Simulation summary

* aqueous GeH2(SiH3)-OH + F⁻ reaction (Ge–O cleavage, SiGe cluster model), 3 further explicit waters, etchant at 1 mol/L, associative path: ωB97M-V/C-PCM//B3LYP-D4 (remark: this method missed its lab check) Gibbs free energy of the reactant complex relative to the separated reactants at 25 °C 26.8 kJ/mol, ΔG for forming the first intermediate, an adduct, from the separate reactants at 25 °C 35.5 kJ/mol, TS2 free energy referenced to the free reactants (H-transfer step, T = 25 °C) 61.1 kJ/mol, G(INT2, adduct) − G(separated reactants) at 25 °C 62.7 kJ/mol, free energy of the product complex with respect to the isolated reactants at 25 °C 36.1 kJ/mol